Simulation summary

DFT-HSE06 gives orthorhombic Sc3CoPd2Ag3Zn3 [Imm2] a near-Fermi-level density of states (DOS, window half-width ≈ 0.4 eV) of 0.425 states/eV per atom, a spin polarisation near the Fermi level of 2.18 %, a largest atomic spin magnetic moment of 1.931 Bohr magnetons and an alloy formation enthalpy from the F-43m parent compounds ScPdAgZn and ScCoAgZn of -1.598 meV per atom.

HSE12s predicts that orthorhombic intermetallic Pd6In3Hf2Ga [Cmmm] has a near-Fermi-level density of states (DOS, window half-width ≈ 0.4 eV) of 0.281 states/eV per atom.

TPSS gives tetragonal ThGeSe [I4/mmm] a near-Fermi-level density of states (DOS, window half-width ≈ 0.4 eV) of 0.224 states/eV per atom.

DFT-r2SCAN predicts that monoclinic Sr2CaPd3Si6 (strontium calcium palladium silicide) [C2/m] has a near-Fermi-level density of states (DOS, window half-width ≈ 0.4 eV) of 0.274 states/eV per atom.

optB86b-vdW gives monoclinic Pb2GeSiTe8 [C2/m] a near-Fermi-level density of states (DOS, window half-width ≈ 0.4 eV) of 0.353 states/eV per atom.

HSEsol predicts that tetragonal W2Mo2Ge3Si5 [P4mm] has a near-Fermi-level density of states (DOS, window half-width ≈ 0.4 eV) of 0.077 states/eV per atom.

DFT (LDA) predicts that trigonal Ta2WSnS8 (tantalum tungsten tin sulfide) [P3m1] (at the lattice parameters of Ta2WSnSe8) has a near-Fermi-level density of states (DOS, window half-width ≈ 0.4 eV) of 0.399 states/eV per atom.

DFT-r2SCAN predicts that tetragonal intermetallic Mg5CdZn4Sn2 [I4/mmm] has a near-Fermi-level density of states (DOS, window half-width ≈ 0.4 eV) of 0.347 states/eV per atom and an ω_max(Γ) of the simulation cell of 255.9 cm-1.

DFT-r2SCAN predicts that orthorhombic Ba4Pt2ZnCuSb4 [Imm2] (under uniaxial strain of -3% in the [001] direction) has a near-Fermi-level density of states (DOS, window half-width ≈ 0.4 eV) of 0.229 states/eV per atom, a strain energy per atom of 7.982 meV per atom and an applied uniaxial stress (σ > 0 for tension) of -2.881 GPa.

DFT-r2SCAN gives orthorhombic intermetallic Ag2InSn3 [Fmm2] a near-Fermi-level density of states (DOS, window half-width ≈ 0.4 eV) of 0.385 states/eV per atom.

DFT-HSE06 gives monoclinic intermetallic Pd3Ag [C2/m] a near-Fermi-level density of states (DOS, window half-width ≈ 0.4 eV) of 0.853 states/eV per atom and an ω_max(Γ) of the simulation cell of 206.1 cm-1.

DFT-PBEsol gives MgIr3 [Imm2] a near-Fermi-level density of states (DOS, window half-width ≈ 0.4 eV) of 0.550 states/eV per atom.